Computed values

Q: What does r2SCAN+rVV10 give for the band of the O-H stretch of hydrogen-bonded OH bonded to In and Zn (mixed with the O-H stretch of hydrogen-bonded OH bonded to two Zn; one mode per cell) at the reacting site before the step O-H* + O-SiH2(NEt2)* → (O)2SiH2* + HNEt2 (earlier: SiH2(NEt2)2 binds at O-H and loses NEt2 as HNEt2) on amorphous InGaZnO<sub>4</sub> with a surface OH density of 6.9 nm⁻² (1.2 nm² cell) (remark: not checked against measurements; one small patch, and a learned potential made the glass)?
A: The IR band intensity per simulation cell (electric field along the surface normal) is 1.4 km/mol.

Q: What does optB88-vdW//rev-vdW-DF2 give for the reaction CH3CCHCCH2* → CH2CCHC* + CH3* on Co/Si-terminated CoSi2(110) (remark: not checked against measurements)?
A: The energy change of the surface reaction, each species adsorbed on its own is 0.84 eV.

Task: estimate the r2SCAN result for an O atom (bonded to 4 In at 2.09 to 2.39 Å) in amorphous InGaZnO_x (In/Ga/Zn molar ratio 10/1/1) (defect-free, quenched sample 7) (remark: such values missed their lab check; a learned potential made the glass).
Answer: ¹⁷O C_Q -1.84 MHz and asymmetry η<sub>Q</sub> of the quadrupole coupling tensor 0.43

Task: estimate the r2SCAN ΔSCF on r2SCAN+rVV10 geometries result for a Cl atom (bonded to Ga of the surface) of reacted SiHCl3 (split into Cl2HSi (on As) and Cl (on Ga)) on clean GaAs(110) surface (coverage 0.74 per nm²) (remark: its lab check passed, but had no case like this; other products may be lower).
Answer: Cl 2p3/2 BE (vs. E<sub>vac</sub> of the adsorbate-free surface, one-point calibration to experiment) 202.87 eV

Task: estimate the HSE06 on r2SCAN geometries result for a Ga atom (bonded to 4 O at 1.83 to 1.85 Å) in amorphous InGaZnO_x (In/Ga/Zn molar ratio 3/1/1) (defect-free, quenched sample 5) (remark: such values missed their lab check; a learned potential made the glass).
Answer: C_Q(⁷¹Ga) -7.5 MHz

Task: estimate the r2SCAN+rVV10//rev-vdW-DF2 result for the reaction Hf(N(CH3)2)3N* + H* → Hf(N(CH3)2)2N* + HN(CH3)2* on Hf/N-terminated HfN(100) (remark: the same calculation in rev-vdW-DF2 missed its lab check; a much lower path may exist).
Answer: E<sub>a</sub> relative to separately adsorbed reactants 2.45 eV

Q: What does PBEsol on r2SCAN geometries give for Zr at an Pd site in a-Pd<sub>80</sub>Si<sub>20</sub> (mean over sites) (remark: not checked against measurements; a learned potential made the glass)?
A: The substitution energy relative to bulk Zr and bulk Pd is -1.47 eV.

Task: estimate the r2SCAN + harmonic transition-state theory result for regular Si–O bond, near-interface, SiO<sub>2</sub> on Si<sub>0.5</sub>Ge<sub>0.5</sub>(001), strained to Si (0.8 Å into the amorphous SiO2 from interface 1, total charge 0, reaction: among the atoms of Si-O + H2O, a step that breaks O-H and forms Si-O, Si-O and O-H) (remark: one path at one site in one model; a more direct path may be much lower; only H's modes are counted, with one too many at the saddle; no tunnelling; not checked against measurements).
Answer: factor by which the forward reaction is faster with hydrogen than with deuterium at 125 °C 1.9, factor by which the forward reaction is faster with hydrogen than with deuterium at 400 °C 1.4, reverse H/D kinetic isotope effect at 125 °C 1.7 and reverse H/D kinetic isotope effect at 400 °C 1.4

Q: What does r2SCAN give for interstitial He at the Frank partial of interstitial type in Si in Fd-3m (Burgers vector 1/3⟨111⟩, line along ⟨110⟩, fault plane (111), core structure: 5/7 ring, with every atom fourfold, one defect per 15.4 Å of line)?
A: The He nearest-neighbour distance at the dislocation core (q = 0) is 2.52 Å, the Löwdin Q(He), core site, charge state 0 is 0.04 e, the distance from the dislocation core center to the most stable site, q = 0 is 2.6 Å and the excess Voronoi volume of its most stable site in the clean dislocation core, for charge state 0 is 0.9 %.

Q: What does HSE06 on r2SCAN geometries give for an O atom (bonded to 2 Ga and 1 Zn; 2.53 Å from the defect) at interstitial H (charge +1; as a hydroxyl; nearest metals Zn at 2.4 Å, Ga at 2.5 Å, Ga at 2.5 Å, In at 2.7 Å and In at 2.8 Å) in amorphous InGaZnO_x (In/Ga/Zn molar ratio 1/4/1) (remark: such values missed their lab check; a learned potential made the glass)?
A: The ¹⁷O C_Q is 3.45 MHz.

Task: estimate the TASK result for a single indium vacancy near the interface of fully strained In<sub>0.5</sub>Ga<sub>0.5</sub>As on (001)-oriented InP (0.8 Å into the InP from interface 1, at a site bonded to 2 As + 2 P) (remark: one site in one model; a metastable level in HSE06; a broken-symmetry spin state; the same calculation in HSE06 missed its lab check).
Answer: -1/-2 trap level above the In<sub>0.5</sub>Ga<sub>0.5</sub>As valence band edge 0.12 eV

Q: What does HSE06 give for the complex formed by a Ge atom occupying a Zr lattice site and a Mg atom occupying a Zr lattice site in monoclinic zirconium oxide in P2<sub>1</sub>/c, no. 14 (charge -1, spin 1/2, about C1 symmetry, nucleus: Zr with 7 O at 2.09 to 2.21 Å, 3.12 Å from the atom with the most spin) (remark: this charge is never the stable one; the isotropic part lacks core polarization)?
A: The ⁹¹Zr dipolar hyperfine term T (A∥ = a<sub>iso</sub> + 2T) is 0.23 MHz.

Q: What does LDA give for zinc blende AlN co-doped with 8.33% Ga and 8.33% Lu on the cation sites (stress-free, one quasi-random Al40Ga4Lu4N48 cell) (remark: not checked against measurements)?
A: The unit-cell dimension a is 4.409 Å.

Task: estimate the r2SCAN+rVV10 result for Al-doped, O-deficient tetragonal HfO<sub>2</sub> (P42/nmc) with Al on 12.5% of cation sites and compensating vacancies on 3.12% of O sites (clamped to the polar phase's (001) plane at +2% biaxial strain, in its own lowest orientation, one quasi-random Hf28Al4O62 cell) (remark: this method missed its lab check; a more distorted form of the stress-free polar phase is lower; the tetragonal cell is distorted, and is tetragonal only on average).
Answer: energy above the polar Pca2_1 film -57.3 meV per formula unit

Task: estimate the PBEsol result for the band of the symmetric C-H stretch of CH3 bonded to N (2 modes per cell) at the reacting site after the step SiMe3(NMe2) → SiMe3* + NMe2* on bare β-Ga2O3(010) (1.4 nm² cell) (remark: the product may have lower forms).
Answer: mean length of the bonds involved in the stretch 1.106 Å

Q: What does r2SCAN+rVV10 give for Ca/Ta-codoped HfO<sub>2</sub> in the antipolar Pbca phase, 3.12 cation% Ca and 6.25 cation% Ta (stress-free, one quasi-random Hf29Ta2CaO64 cell) (remark: not checked against measurements)?
A: The theoretical band gap (counting any defect levels) is 4.23 eV.